Computed values

an adatom of F on free-standing monolayer 1T-ZrSe2
functional: HSE
remark: such sites, shapes and spins missed their lab check
elevation of the fluorine atom above the sheet's outer plane of atoms with charge -1: 1.17 Å
Bader charge of the F atom in charge state -1: -0.71 e

an adatom of F on free-standing monolayer 2H-WSe2
functional: HSE
remark: such sites, shapes and spins missed their lab check
elevation of the fluorine atom above the sheet's outer plane of atoms with charge 0: 1.77 Å
Bader charge of the F atom in charge state 0: -0.60 e
spin magnetic moment per supercell, charge state -1: 0.0 Bohr magnetons
shortest F–Se interatomic distance at charge -1: 2.54 Å
elevation of the fluorine atom above the sheet's outer plane of atoms with charge -1: 1.72 Å
Bader charge of the F atom in charge state -1: -0.80 e

an adatom of F on free-standing monolayer 1T-ZrS2
functional: HSE
remark: such sites, shapes and spins missed their lab check
elevation of the fluorine atom above the sheet's outer plane of atoms with charge +1: 1.47 Å
Bader charge of the F atom in charge state +1: -0.67 e
spin magnetic moment per supercell, charge state -1: 0.0 Bohr magnetons
shortest F–Zr interatomic distance at charge -1: 1.92 Å
elevation of the fluorine atom above the sheet's outer plane of atoms with charge -1: 1.26 Å
Bader charge of the F atom in charge state -1: -0.70 e

F_ad on free-standing ML GaSe
functional: HSE
remark: the same atoms are lower as another defect; such sites, shapes and spins missed their lab check
elevation of the fluorine atom above the sheet's outer plane of atoms with charge 0: 2.25 Å
Bader charge of the F atom in charge state 0: -0.75 e
spin magnetic moment per supercell, charge state -1: 0.0 Bohr magnetons
shortest F–Ga interatomic distance at charge -1: 1.79 Å
elevation of the fluorine atom above the sheet's outer plane of atoms with charge -1: 2.18 Å
Bader charge of the F atom in charge state -1: -0.77 e

F_ads on free-standing monolayer puckered SnS
functional: HSE
remark: such sites, shapes and spins missed their lab check
elevation of the fluorine atom above the sheet's outer plane of atoms with charge 0: 1.84 Å
Bader charge of the F atom in charge state 0: -0.75 e
spin magnetic moment per supercell, charge state -1: 0.0 Bohr magnetons
shortest F–Sn interatomic distance at charge -1: 2.00 Å
elevation of the fluorine atom above the sheet's outer plane of atoms with charge -1: 2.18 Å
Bader charge of the F atom in charge state -1: -0.80 e